At the DFT (r2SCAN) level, tantalum at a Σ3 (112)[1$\bar{1}$0] symmetrical tilt grain boundary in face-centered cubic iridium (substituting for Ir, 2.76 solute atoms per nm²) (remark: the solute's site lies off the boundary plane) shows a shortest Ta-Ir distance of 2.69 Å, a Bader charge of the Ta solute of 1.77 e and an expansion normal to the boundary, relative to the clean one of 0.03 Å.